Simulation summary

r2SCAN gives Ba2HoRuO6 (space group Fm-3m) (at 600 K) a median phonon mean free path for heat conduction of 6.7 nm, a median velocity of the phonons responsible for heat conduction of 2.8 km/s and a median lifetime of heat-carrying phonons of 3.4 ps.
r2SCAN gives BaMnO2Se (space group Cmcm) (at 300 K) a median phonon mean free path for heat conduction of 18 nm, a median velocity of the phonons responsible for heat conduction of 3.2 km/s and a median lifetime of heat-carrying phonons of 5.4 ps.
r2SCAN+rVV10 gives NiPS<sub>3</sub> (space group R-3) (at 600 kelvin) a median phonon mean free path for heat conduction of 25 nm, a median velocity of the phonons responsible for heat conduction of 3.6 km/s and a median lifetime of heat-carrying phonons of 6.2 ps.
r2SCAN gives Sm<sub>2</sub>Tc<sub>2</sub>O<sub>7</sub> (space group Fd-3m) (at 300 kelvin) a median phonon mean free path for heat conduction of 48 nm, a median velocity of the phonons responsible for heat conduction of 3.2 km/s and a median lifetime of heat-carrying phonons of 13 ps.
r2SCAN predicts that CaB<sub>2</sub>S<sub>4</sub> (space group Cccm) (at 300 kelvin) has a median phonon mean free path for heat conduction of 21 nm, a median velocity of the phonons responsible for heat conduction of 3.7 km/s and a median lifetime of heat-carrying phonons of 5.6 ps.
r2SCAN+rVV10 predicts that Fe2SeS (space group P4mm) (at 300 K) has a median phonon mean free path for heat conduction of 41 nm, a median velocity of the phonons responsible for heat conduction of 2.1 km/s and a median lifetime of heat-carrying phonons of 17 ps.
r2SCAN+rVV10 gives Ba<sub>3</sub>B<sub>2</sub>S<sub>6</sub> (space group C2/c) (at 600 kelvin) a median phonon mean free path for heat conduction of 13 nm, a median velocity of the phonons responsible for heat conduction of 2.1 km/s and a median lifetime of heat-carrying phonons of 5.4 ps.
r2SCAN+U gives VO (space group Pmmn) (at 600 kelvin) a median phonon mean free path for heat conduction of 30 nm, a median velocity of the phonons responsible for heat conduction of 3.6 km/s and a median lifetime of heat-carrying phonons of 6.5 ps.
r2SCAN+rVV10 gives Ba<sub>2</sub>MgP<sub>2</sub> (space group Ibam) (at 600 kelvin) a median phonon mean free path for heat conduction of 13 nm, a median velocity of the phonons responsible for heat conduction of 2.0 km/s and a median lifetime of heat-carrying phonons of 5.3 ps.
r2SCAN predicts that BiAlIrO<sub>6</sub> (space group P-31c) (at 600 kelvin) has a median phonon mean free path for heat conduction of 8.0 nm, a median velocity of the phonons responsible for heat conduction of 2.2 km/s and a median lifetime of heat-carrying phonons of 4.2 ps.
r2SCAN gives MgGeTeO<sub>6</sub> (space group P-31c) (at 600 kelvin) a median phonon mean free path for heat conduction of 18 nm, a median velocity of the phonons responsible for heat conduction of 3.6 km/s and a median lifetime of heat-carrying phonons of 4.2 ps.
r2SCAN+rVV10 gives Ba<sub>2</sub>Ca<sub>2</sub>BiAsO (space group I4mm) (at 300 kelvin) a median phonon mean free path for heat conduction of 37 nm, a median velocity of the phonons responsible for heat conduction of 2.1 km/s and a median lifetime of heat-carrying phonons of 18 ps.
r2SCAN predicts that ZrO<sub>2</sub> (space group Pnma) (at 300 kelvin) has a median phonon mean free path for heat conduction of 36 nm, a median velocity of the phonons responsible for heat conduction of 3.8 km/s and a median lifetime of heat-carrying phonons of 8.3 ps.
r2SCAN+U predicts that α-NiMoO<sub>4</sub> (space group C2/m) (at 300 kelvin) has a median phonon mean free path for heat conduction of 45 nm, a median velocity of the phonons responsible for heat conduction of 3.1 km/s and a median lifetime of heat-carrying phonons of 11 ps.
r2SCAN gives SrCaSn (space group Pnma) (at 600 kelvin) a median phonon mean free path for heat conduction of 12 nm, a median velocity of the phonons responsible for heat conduction of 2.0 km/s and a median lifetime of heat-carrying phonons of 6.0 ps.
r2SCAN predicts that TiRhSn (space group Cm) (at 600 kelvin) has a median phonon mean free path for heat conduction of 25 nm, a median velocity of the phonons responsible for heat conduction of 2.5 km/s and a median lifetime of heat-carrying phonons of 9.1 ps.
r2SCAN+U predicts that CuCoGaO<sub>4</sub> (space group Imma) (at 600 kelvin) has a median phonon mean free path for heat conduction of 68 nm, a median velocity of the phonons responsible for heat conduction of 3.8 km/s and a median lifetime of heat-carrying phonons of 16 ps.
r2SCAN predicts that hexagonal delafossite YCuO<sub>2</sub> (at 600 kelvin) has a median phonon mean free path for heat conduction of 76 nm, a median velocity of the phonons responsible for heat conduction of 3.3 km/s and a median lifetime of heat-carrying phonons of 18 ps.
r2SCAN+U gives Mn<sub>3</sub>B<sub>7</sub>O<sub>13</sub>F boracite (at 600 kelvin) a median phonon mean free path for heat conduction of 46 nm, a median velocity of the phonons responsible for heat conduction of 4.2 km/s and a median lifetime of heat-carrying phonons of 7.5 ps.
r2SCAN predicts that MgP<sub>2</sub> (space group Cmce) (at 600 kelvin) has a median phonon mean free path for heat conduction of 11 nm, a median velocity of the phonons responsible for heat conduction of 3.8 km/s and a median lifetime of heat-carrying phonons of 2.9 ps.
r2SCAN predicts that monoclinic HfO<sub>2</sub> (at 300 kelvin) has a median phonon mean free path for heat conduction of 38 nm, a median velocity of the phonons responsible for heat conduction of 2.9 km/s and a median lifetime of heat-carrying phonons of 13 ps.
r2SCAN+rVV10 predicts that CuZnMnSnSe<sub>4</sub> (space group I-4) (at 300 kelvin) has a median phonon mean free path for heat conduction of 6.0 nm, a median velocity of the phonons responsible for heat conduction of 1.5 km/s and a median lifetime of heat-carrying phonons of 5.1 ps.
r2SCAN gives Lu<sub>4</sub>Zr<sub>3</sub>O<sub>12</sub> (space group P1) (at 600 kelvin) a median phonon mean free path for heat conduction of 17 nm, a median velocity of the phonons responsible for heat conduction of 3.2 km/s and a median lifetime of heat-carrying phonons of 4.3 ps.
r2SCAN predicts that La2ScVS6 (space group P21/c) (at 300 K) has a median phonon mean free path for heat conduction of 30 nm, a median velocity of the phonons responsible for heat conduction of 2.4 km/s and a median lifetime of heat-carrying phonons of 12 ps.